DFT results

orthorhombic NbGa2 in No. 63 by r2SCAN meta-GGA -> crystal density 7.94 g/cm³, decomposition energy (negative if stable) 32 meV/atom, atomisation energy per atom 4.37 eV/atom, N(EF) 0.35 per eV per atom
orthorhombic Na2AgSb in No. 63 by r2SCAN meta-GGA -> crystal density 4.36 g/cm³, decomposition energy (negative if stable) -49 meV/atom, atomisation energy per atom 2.34 eV/atom
monoclinic Pr4N2Se3 in No. 15 by r2SCAN meta-GGA -> crystal density 6.16 g/cm³, decomposition energy (negative if stable) -34 meV/atom
monoclinic LiLa2IrO6 in No. 14 by r2SCAN meta-GGA -> crystal density 7.72 g/cm³, atomisation energy per atom 5.94 eV/atom
Rb2Mn3Se4 in C222 by r2SCAN meta-GGA -> crystal density 4.34 g/cm³, decomposition energy (negative if stable) 10 meV/atom, atomisation energy per atom 3.57 eV/atom
GdMg2Pd in Cmcm by DFT (PBE) -> crystal density 5.73 g/cm³, decomposition energy (negative if stable) -17 meV/atom, atomisation energy per atom 3.12 eV/atom, N(EF) 0.60 per eV per atom
tetragonal SrAl2ThO6 in No. 123 by r2SCAN meta-GGA -> crystal density 7.29 g/cm³, decomposition energy (negative if stable) 41 meV/atom, atomisation energy per atom 6.74 eV/atom
CsHgCl3 in P3121 by r²SCAN+rVV10 -> crystal density 4.74 g/cm³, decomposition energy (negative if stable) -9 meV/atom, atomisation energy per atom 2.59 eV/atom
orthorhombic Rh5Ga3 in No. 55 by DFT (PBE) -> crystal density 10.64 g/cm³, decomposition energy (negative if stable) -8 meV/atom, atomisation energy per atom 5.07 eV/atom, N(EF) 0.68 per eV per atom
monoclinic NaLaNiWO6 in No. 11 by r²SCAN+U -> crystal density 6.97 g/cm³
monoclinic Tm2Te4O11 in No. 15 by r²SCAN+rVV10 -> crystal density 7.26 g/cm³, decomposition energy (negative if stable) -17 meV/atom
ErIrPtSi2 in P4/nmm by DFT (PBE) -> crystal density 12.03 g/cm³, N(EF) 0.30 per eV per atom
tetragonal Re3S2Cl5 in No. 82 by DFT (PBE) -> crystal density 3.77 g/cm³, decomposition energy (negative if stable) 29 meV/atom, atomisation energy per atom 4.35 eV/atom
monoclinic anhydrous sodium alum (NaAl(SO4)2) in No. 12 by r2SCAN meta-GGA -> crystal density 2.88 g/cm³, decomposition energy (negative if stable) -5 meV/atom, atomisation energy per atom 4.79 eV/atom [experiment: density 2.85 g/cm³ (monoclinic)]
CsBC2O6 in C2 by DFT (PBE) -> crystal density 3.04 g/cm³, decomposition energy (negative if stable) 12 meV/atom, atomisation energy per atom 5.88 eV/atom
monoclinic LiPbO(OH) in No. 7 by r²SCAN+rVV10 -> crystal density 5.92 g/cm³, atomisation energy per atom 3.93 eV/atom